{"compound": "am-InGaZnO4", "system": "O atom (bonded to 3 In and 2 Ga; 3.79 Å from the defect) at an O vacancy (charge 0; the missing O was bonded to 2 In, 1 Ga and 1 Zn; nearest metals In at 2.1 Å, Zn at 2.2 Å, In at 2.3 Å, Ga at 2.4 Å and Zn at 3.3 Å)", "method": "r2SCAN meta-GGA", "remark": "such values missed their lab check; a learned potential made the glass", "¹⁷O QCC (C_Q) [MHz]": -3.06, "EFG tensor asymmetry": 0.74}
{"compound": "amorphous In-Ga-Zn oxide (In:Ga:Zn = 1:3:6)", "system": "O atom (bonded to 2 In and 2 Zn; 3.89 Å from the defect) at an O vacancy (charge 0; the missing O was bonded to 1 Ga and 3 Zn; nearest metals Zn at 1.5 Å, Zn at 1.6 Å, Zn at 1.9 Å, Ga at 2.6 Å and Zn at 3.1 Å)", "method": "r2SCAN meta-GGA", "remark": "such values missed their lab check; a learned potential made the glass; includes a lasting rearrangement of the glass", "¹⁷O QCC (C_Q) [MHz]": 2.85, "EFG tensor asymmetry": 0.69}
{"compound": "non-crystalline Ga-Zn oxide of metal composition Ga:Zn = 1:5", "system": "O atom (bonded to 1 Ga and 2 Zn; 2.70 Å from the defect) at interstitial H (charge +1; as a hydroxyl; nearest metals Ga at 2.3 Å, Zn at 2.6 Å, Ga at 2.7 Å, Zn at 2.9 Å and Zn at 3.1 Å)", "method": "LAK on r²SCAN geometries", "remark": "such values missed their lab check; a learned potential made the glass; the sign means little, as η is near 1", "¹⁷O QCC (C_Q) [MHz]": -4.19}